First-principles data

According to HSE06, orthorhombic Ag2S3 (Fdd2, orthorhombic) has a calculated lowest direct bandgap of 1.76 eV.